| Compound | Symmetry | Theory | Result |
|---|---|---|---|
| Hf4AlC2 | Cmcm | r2SCAN+rVV10 | net magnetic moment 0.00 μB/atom |
| CaCu2Ga2 | I4/mmm, no. 139 | DFT (r2SCAN) | density 5.78 g/cm³; energy above competing phases 28 meV/atom; cohesive energy 3.44 eV/atom; states at Fermi level 0.45 per eV per atom |